Computed values

Calculations on tricarbonyl(trimethylenemethane)ruthenium adsorbed on dried amorphous SiO2, with strained, exposed Si and 1.4 free OH per nm² (1.45 nm² cell) with r2SCAN+rVV10 (remark: not checked against measurements; one patch of a glass that a learned potential made; the slab has a lower form) yield a molecular adsorption energy (negative if bound) of -0.71 eV.

Calculations on CoCp adsorbed on Si-terminated CoSi2(111) with optB88-vdW//rev-vdW-DF2 (remark: the same calculation in rev-vdW-DF2 missed its lab check) yield a formation energy (against Co(s), CH4(g) and H2(g)) of 4.16 eV.